Computed values

Calculations on Zn-doped GaN in the planar-constrained layered hexagonal phase (12.5% cation substitution, compensating vacancies at 4.17% of N sites) (stress-free, one quasi-random Ga42Zn6N46 cell) with LDA (remark: not checked against measurements) yield an energy relative to the wurtzite phase of 410.5 meV per formula unit.
With r2SCAN+rVV10, we obtain for ytterbium-doped zinc blende AlN, 8.33 at.% on the cation sublattice (stress-free, one quasi-random Al44Yb4N48 cell) (remark: not checked against measurements) an energy relative to the wurtzite phase of 60.5 meV per formula unit.
With PBEsol, we obtain for zinc blende AlN with B on 25% of the cation sites (stress-free, one quasi-random Al36B12N48 cell) (remark: not checked against measurements) an energy relative to the wurtzite phase of 64.3 meV per formula unit.
With LDA, we obtain for B-substituted AlN in the rocksalt structure (B cation-site fraction 8.33%) (stress-free, one quasi-random Al44B4N48 cell) (remark: the same calculation in r2SCAN+rVV10 missed its lab check) an energy relative to the wurtzite phase of 293.3 meV per formula unit.
With r²SCAN, we obtain for chromium-doped AlN, hexagonal BN-like polymorph with planarity enforced, 16.7% cation-site doping (stress-free, one quasi-random Al40Cr8N48 cell) (remark: not checked against measurements; an electronic state is unsure) an energy relative to the wurtzite phase of 103.7 meV per formula unit.
With LDA, we obtain for AlN in the NaCl (B1) structure containing 16.7% zinc and 16.7% zirconium on the metal sites (stress-free, one quasi-random Al32Zn8Zr8N48 cell) (remark: the same calculation in r2SCAN+rVV10 missed its lab check) an energy relative to the wurtzite phase of 179.0 meV per formula unit.
Calculations on zinc blende GaN with B on 12.5% of the cation sites (stress-free, one quasi-random Ga42B6N48 cell) with PBEsol (remark: not checked against measurements) yield an energy relative to the wurtzite phase of -1.1 meV per formula unit.
Calculations on zinc blende AlN with Sc on 16.7% of the cation sites (stress-free, one quasi-random Al40Sc8N48 cell) with HSE06 on r2SCAN+rVV10 geometries (remark: not checked against measurements) yield an energy relative to the wurtzite phase of 47.0 meV per formula unit.
With LDA, we obtain for Sc-substituted AlN in the rocksalt structure (Sc cation-site fraction 29.2%) (stress-free, one quasi-random Al34Sc14N48 cell) (remark: the same calculation in r2SCAN+rVV10 missed its lab check) an energy relative to the wurtzite phase of 25.5 meV per formula unit.
Calculations on layered hexagonal (held flat) Al0.67Sc0.33N with Ga on 33.3% of the cation sites (stress-free, one quasi-random Sc16Al16Ga16N48 cell) with HSE06 on r2SCAN+rVV10 geometries (remark: not checked against measurements) yield an energy relative to the wurtzite phase of 153.5 meV per formula unit.
Calculations on yttrium-doped AlN, hexagonal BN-like polymorph with planarity enforced, 50% cation-site doping (stress-free, one quasi-random Al24Y24N48 cell) with HSE06 on r2SCAN+rVV10 geometries (remark: not checked against measurements) yield an energy relative to the wurtzite phase of 140.9 meV per formula unit.
Calculations on ZB ZnO containing 8.33% lithium and 8.33% indium (cation basis) (stress-free, one quasi-random Zn40Li4In4O48 cell) with r²SCAN (remark: not checked against measurements) yield an energy relative to the wurtzite phase of 10.6 meV per formula unit.
With r²SCAN, we obtain for a rocksalt (RS) Al0.67Sc0.33N supercell with 12.5 substitutional Ca atoms per 100 cation sites and 4.17 compensating vacancies per 100 N sites (stress-free, one quasi-random Al26Sc16Ca6N46 cell) (remark: the same calculation in r2SCAN+rVV10 missed its lab check) an energy relative to the wurtzite phase of 118.6 meV per formula unit.
Calculations on GaN:Be,O (layered hexagonal, planarity enforced, Be = 2.08% of cations, O = 2.08% of anions) (stress-free, one quasi-random Ga47BeN47O cell) with PBEsol (remark: not checked against measurements) yield an energy relative to the wurtzite phase of 455.2 meV per formula unit.
Calculations on layered hexagonal (held flat) Al0.67Sc0.33N with Be on 6.25% of the cation sites and compensating vacancies on 2.08% of the N sites (stress-free, one quasi-random Al29Sc16Be3N47 cell) with PBEsol (remark: not checked against measurements) yield an energy relative to the wurtzite phase of 56.8 meV per formula unit.
With r2SCAN+rVV10, we obtain for titanium-doped zinc blende Al0.75Sc0.25N, 18.8% of cation sites, with vacancy compensation on 6.25% of cation sites (stress-free, one quasi-random Al24Sc12Ti9N48 cell) (remark: not checked against measurements) an energy relative to the wurtzite phase of 123.5 meV per formula unit.
With HSE06 on r2SCAN+rVV10 geometries, we obtain for Ga-substituted AlN in the rocksalt structure (Ga cation-site fraction 83.3%) (stress-free, one quasi-random Ga40Al8N48 cell) (remark: the same calculation in r2SCAN+rVV10 missed its lab check) an energy relative to the wurtzite phase of 866.6 meV per formula unit.
With PBEsol, we obtain for (Mg, Si) co-doped layered hexagonal AlN with 12.5% Mg and 12.5% Si on the cation sites, layers held flat (stress-free, one quasi-random Al36Mg6Si6N48 cell) (remark: not checked against measurements) an energy relative to the wurtzite phase of 184.8 meV per formula unit.
Calculations on rock salt GaN with Ca on 25% of the cation sites and Ti on 25% of the cation sites (stress-free, one quasi-random Ga24Ca12Ti12N48 cell) with HSE06 on r2SCAN+rVV10 geometries (remark: the same calculation in r2SCAN+rVV10 missed its lab check) yield an energy relative to the wurtzite phase of 304.3 meV per formula unit.
Calculations on Ga-substituted Al0.67Sc0.33N in the rocksalt structure (Ga cation-site fraction 16.7%) (stress-free, one quasi-random Al24Sc16Ga8N48 cell) with r2SCAN+rVV10 (remark: this method missed its lab check) yield an energy relative to the wurtzite phase of 175.6 meV per formula unit.
Calculations on Sr-substituted ZnO in the rocksalt structure (Sr cation-site fraction 4.17%) (stress-free, one quasi-random Zn46Sr2O48 cell) with LDA (remark: the same calculation in r2SCAN+rVV10 missed its lab check) yield an energy relative to the wurtzite phase of 215.4 meV per formula unit.
Calculations on AlN in the NaCl (B1) structure containing 8.33% zinc and 4.17% vanadium on the metal sites (stress-free, one quasi-random Al42Zn4V2N48 cell) with PBEsol (remark: the same calculation in r2SCAN+rVV10 missed its lab check) yield an energy relative to the wurtzite phase of 259.8 meV per formula unit.
Calculations on AlN:Ti,C (layered hexagonal, planarity enforced, Ti = 4.17% of cations, C = 4.17% of anions) (stress-free, one quasi-random Al46Ti2C2N46 cell) with LDA (remark: not checked against measurements) yield an energy relative to the wurtzite phase of 156.7 meV per formula unit.
With r2SCAN+rVV10, we obtain for hafnium-doped zinc blende Al0.75Sc0.25N, 6.25% of cation sites, with vacancy compensation on 2.08% of cation sites (stress-free, one quasi-random Al32Sc12Hf3N48 cell) (remark: not checked against measurements) an energy relative to the wurtzite phase of 136.8 meV per formula unit.
Calculations on Be/O co-substituted B1-GaN (Be on 4.17% of cation sites, O on 4.17% of anion sites) (stress-free, one quasi-random Ga46Be2N46O2 cell) with PBEsol (remark: the same calculation in r2SCAN+rVV10 missed its lab check) yield an energy relative to the wurtzite phase of 829.4 meV per formula unit.